Calculated properties

1. cyclo[C(CH2)CHCHCHCH]* → cyclo[C(CH)CHCHCHCH]* + H* on Ir(100): RPBE//rev-vdW-DF2 ETS − EIS, with the adsorbed reactant as initial state 0.91 eV, saddle-point energy with respect to the gaseous reactant -1.73 eV
2. vapor-phase ligand metathesis of ScBr3 with SiH2I2 giving ScBr2I and SiH2BrI: transition-state theory with Eckart tunneling on CCSD(T)//ωB97X-D3(BJ) (remark: not checked against measurements; its basis overbinds saddles with such heavy atoms, so the barrier is probably too low) log10 rate constant (cm3 molecule-1 s-1, 100 °C, high-P limit) -16.8, log10 rate constant (cm3 molecule-1 s-1, 200 °C, high-P limit) -16.5, log10 rate constant (cm3 molecule-1 s-1, 300 °C, high-P limit) -16.3, log10 rate constant (cm3 molecule-1 s-1, 400 °C, high-P limit) -16.1
3. ordered Hf0.5Zr0.5O2 (Cmmm), Li in an interstitial position (Li_i), chemical potentials referenced to the elemental phases: r²SCAN with HSE06 band edges (remark: a lower state may be missing; not checked against measurements) ΔHf (EF = E_VBM + Eg/2) -1.79 eV, lowest-formation-energy charge state at midgap 1 e
4. InGaZnO4, recoiling O atom, layered, Ga/Zn-ordered structure, axes b < a < c, bonded to 2 Ga and 2 Zn, 182-atom cell at 0 K, kicked about 3° off [010], 33° from pointing at a bonded neighbour, on a line that passes 0.2 Å from the O atom 3.3 Å ahead, one trajectory after a recoil of 17.2 eV: r²SCAN molecular dynamics final number of gallium vacancies (V_Ga) 0.00, final number of indium vacancies (V_In) 0.00, final number of oxygen vacancies (V_O) 1, final number of zinc vacancies (V_Zn) 0.00, final count of defect atoms (interstitials + shifted atoms + antisites) 2, like-atom replacement count 0.00